According to GGA-PBEsol, cubic SiGe3C4 (space group P-43m) has a G_Hill of 159.5 GPa, a VRH Young's modulus of 376.0 GPa, a highest Gamma-point phonon wavenumber of the calculated cell of 775.8 cm⁻¹, a SiC–GeC mixing energy (F-43m endmembers as reference) of 4.720 meV/atom, a ν_H of 0.178 and a Vickers hardness (empirical model) of 24.09 GPa.

At the PET-OMAD-S (machine-learned potential) level, monoclinic InAlGaN3 (space group Cm) shows a G_Hill of 82.09 GPa, a VRH Young's modulus of 211.3 GPa, a highest Gamma-point phonon wavenumber of the calculated cell of 730.4 cm⁻¹, an InAl2N3–InGa2N3 mixing energy (Cm endmembers as reference) of -0.990 meV/atom, a ν_H of 0.287 and a Vickers hardness (empirical model) of 12.39 GPa.

According to PET-OMAD-S+D3(BJ) (machine-learned potential), monoclinic In2GaAl3P3As3 (space group Cm) has a G_Hill of 33.80 GPa, a VRH Young's modulus of 87.86 GPa, a highest Gamma-point phonon wavenumber of the calculated cell of 428.0 cm⁻¹, a GaAlPAs–InAlPAs mixing energy (R3m endmembers as reference) of -3.762 meV/atom, a ν_H of 0.300 and a Vickers hardness (empirical model) of 5.104 GPa.

At the GGA-PBEsol level, rhombohedral YLuO3 (space group R3c) shows a G_Hill of 68.77 GPa, a VRH Young's modulus of 179.5 GPa, a highest Gamma-point phonon wavenumber of the calculated cell of 597.2 cm⁻¹, an Y2O3–Lu2O3 mixing energy (R-3c endmembers as reference) of -1.762 meV/atom, a ν_H of 0.305 and a speed of sound (longitudinal, polycrystalline) of 5.720 km/s.

At the EAM (force field) level, tetragonal Fe5Co4Pt (space group P4/mmm) (remark: doubtful: it relaxed to a cell whose proportions differ from the given one's by over 8%) shows a G_Hill of 73.67 GPa, a VRH Young's modulus of 197.2 GPa, a c11 of 250.1 GPa, a c12 of 188.0 GPa, a c13 of 180.9 GPa and a c33 of 236.8 GPa.

At the SevenNet-0 (machine-learned potential) level, cubic Na3AgLi4S4 (space group P-43m) shows a G_Hill of 12.03 GPa, a VRH Young's modulus of 32.62 GPa, a highest Gamma-point phonon wavenumber of the calculated cell of 302.9 cm⁻¹, a NaLiS–AgLiS mixing energy (F-43m endmembers as reference) of -7.637 meV/atom, a ν_H of 0.356 and a speed of sound (longitudinal, polycrystalline) of 4.781 km/s.

At the GGA-PBEsol level, monoclinic Sc2GeSiO7 (space group Cm) shows a G_Hill of 59.18 GPa, a VRH Young's modulus of 156.8 GPa, a highest Gamma-point phonon wavenumber of the calculated cell of 1072 cm⁻¹, a ν_H of 0.325, a speed of sound (longitudinal, polycrystalline) of 7.724 km/s and a polycrystalline transverse sound velocity of 3.934 km/s.

According to MACE-MPA-0 (machine-learned potential), rhombohedral HfHgO3 (space group R32) has a G_Hill of 27.25 GPa, a VRH Young's modulus of 68.27 GPa, a c11 of 152.8 GPa, a c12 of 86.79 GPa, a c13 of -14.18 GPa and a c33 of 69.74 GPa.

At the PET-MAD-S 1.6 (machine-learned potential) level, monoclinic PdAuSn6Bi2 (space group P2) shows a G_Hill of 15.46 GPa, a VRH Young's modulus of 42.33 GPa, a ν_H of 0.369, a speed of sound (longitudinal, polycrystalline) of 2.859 km/s, a polycrystalline transverse sound velocity of 1.302 km/s and a Debye temperature (elastic) of 147.3 K.

At the PET-MAD-S 1.6 (machine-learned potential) level, trigonal Mg6S4TeSe (space group P3) shows a G_Hill of 18.53 GPa, a VRH Young's modulus of 49.61 GPa, a highest Gamma-point phonon wavenumber of the calculated cell of 352.8 cm⁻¹ and a Mg3S2Se–Mg3S2Te mixing energy (P31m endmembers as reference) of -0.493 meV/atom.

At the GGA-PBEsol level, AlGa3SbAs3 (space group R3m) shows a G_Hill of 38.40 GPa, a VRH Young's modulus of 96.25 GPa, a highest Gamma-point phonon wavenumber of the calculated cell of 342.9 cm⁻¹, an Al4SbAs3–Ga4SbAs3 mixing energy (P-43m endmembers as reference) of 3.060 meV/atom, a ν_H of 0.253 and a Vickers hardness (empirical model) of 5.798 GPa.

At the MACE-MPA-0+D3(BJ) (machine-learned potential) level, monoclinic In3Ga3Se5Te (space group Cm) shows a G_Hill of 17.04 GPa, a VRH Young's modulus of 42.91 GPa and a ν_H of 0.259.

According to r²SCAN, orthorhombic Sn3Si5 (space group Amm2) has a G_Hill of 43.15 GPa, a VRH Young's modulus of 107.2 GPa, a ν_H of 0.242, a Vickers hardness (empirical model) of 6.515 GPa, a speed of sound (longitudinal, polycrystalline) of 5.559 km/s and a polycrystalline transverse sound velocity of 3.243 km/s.

At the SevenNet-0 (machine-learned potential) level, tetragonal Ba4Zr2TiNbO12 (space group I4/mmm) shows a G_Hill of 82.33 GPa, a VRH Young's modulus of 208.5 GPa, a highest Gamma-point phonon wavenumber of the calculated cell of 694.5 cm⁻¹ and a Ba2ZrTiO6–Ba2ZrNbO6 mixing energy (P4/mmm endmembers as reference) of -13.57 meV/atom.

According to SevenNet-0 (machine-learned potential), orthorhombic VSn3O8 (space group Immm) has a G_Hill of 71.61 GPa, a VRH Young's modulus of 188.6 GPa, a ν_H of 0.317, a speed of sound (longitudinal, polycrystalline) of 6.583 km/s, a polycrystalline transverse sound velocity of 3.407 km/s and a Debye temperature (elastic) of 495.9 K.

According to SevenNet-l3i5 (machine-learned potential), ScInGa2O6 (space group R3) has a G_Hill of 65.99 GPa, a VRH Young's modulus of 174.1 GPa, a c11 of 291.0 GPa, a c12 of 148.1 GPa, a c13 of 94.84 GPa and a c33 of 218.2 GPa.